crystal; symmetry; method; resistivity–mean free path product in the basal plane [10⁻¹⁶ Ω m²]; product of resistivity and electron mean free path along the c direction [10⁻¹⁶ Ω m²]
Mg2ScAg; P4mm; DFT (r2SCAN); 14.48; 13.85